compound  space group  case  theory  remark  result
Ta (tantalum metal)  Im$\bar{3}$m  random substitution of tantalum by gallium, 3.0 for every 100 atomic sites of the perfect crystal  PBEsol  -  crystallographic density D$_x$ 16.9 g/cm^3; volume change relative to the perfect crystal with the same number of lattice sites (uncertainty at least 0.5 percentage points) -0.4 %
amorphous oxide with a metal composition of In:Ga:Zn = 4:1:1  -  In atom (bonded to 6 O at 2.12 to 2.28 Å) (the higher in coupling of 2 such), pristine structure from quench run 6  HSE06 on r²SCAN geometries  such values missed their lab check, which had only other elements; a learned potential made the glass  C_Q (e²qQ/h) of ¹¹⁵In 179 MHz
clean Ir(111)  -  Cl atom (bonded to W) of intact adsorbed WOCl4, areal coverage of 0.98 per square nanometer  r²SCAN ΔSCF on r²SCAN+rVV10 geometries  not checked against measurements; partly dissociated, with a bond stretched by over 18%; at best metastable, as a reacted form is lower  Cl 2p3/2 BE shift, initial-state part (adsorbate-free surface WF added, reference: Cl bonded to W in gas-phase WOCl$_4$) -0.36 eV
hafnon (hafnium orthosilicate)  -  Ti–vacancy complex (Ti$_\text{Hf}$–Va$_\text{O}$), charge -2, spin 1, about Cs symmetry, nucleus: Ti with 6 O at 2.21 to 2.55 Å, part of the defect and with the most spin  HSE06  transition-metal guests' couplings missed their lab check; much of the isotropic part may be the PAW potential's error; the orbital term is left out, and may be large  ⁴⁷Ti principal hyperfine coupling constant (smallest in magnitude) 25.0 MHz; intermediate-magnitude principal value of the ⁴⁷Ti hyperfine tensor 41.0 MHz; principal titanium-47 hyperfine parameter of greatest magnitude 44.6 MHz; core spin-polarisation contribution to the ⁴⁷Ti Fermi contact term 48.7 MHz
amorphous phase of Sc$_2$Al  -  melt-and-quench method  PBEsol  a learned potential made the glass  density d 3.03 g/cm^3; volume change from the P63/mmc crystal with as many atoms (uncertain by 0.5 points or more) 3.2 %
GaN(0001), with three Cl for every four top Ga atoms  -  one impact of a neutral 5 eV H atom, incident along the normal, aimed at a point 0.1 Å from the highest Ga atom, on a line that passes 1.78 Å from Cl 1.8 Å above the top and 1.85 Å from Cl 1.8 Å above the top, slab at 0 K, depths below the host's highest atom, negative above it  r²SCAN molecular dynamics  one trajectory, not a mean  ΔE$_{pot}$(t = 68.7 fs) 0.27 eV
Si dangling bond (backed by three O) with added OH near the interface of SiO2 on Si0.5Ge0.5(001) strained to Si  -  d$_{int}$ = 3.2 Å (in a-SiO$_2$, from interface #2)  HISS  one site in one model; shallow levels aren't counted; a lower structure may be missing  stable charge state for E$_F$ from E$_V$ to E$_C$ in Si$_{0.5}$Ge$_{0.5}$ 0.00 e
amorphous In-Ga-Zn oxide (In:Ga:Zn = 1:1:4)  -  O atom (bonded to 1 In, 1 Ga and 1 Zn at 1.82 to 2.10 Å), defect-free, quenched sample 6  r²SCAN  such values missed their lab check; a learned potential made the glass  ¹⁷O C_Q 5.64 MHz; EFG asymmetry parameter η 0.86